Simulation summary

Formula & Symmetry & Functional & Result \\
\hline
Ni13Tm3B2 & No. 191 & DFT-r2SCAN & V/N 12.2 Å3/atom \\
Mn2Bi3O7 & No. 4 & r2SCAN+U & electron effective mass 1.30 m_0 \\
Mn5Si & No. 65 & DFT-r2SCAN & DOS at EF 0.51 per eV per atom \\
C8H11N5O4 & No. 2 & r2SCAN+rVV10 & hole mass mh at 5° off the b-axis 15 m_0 \\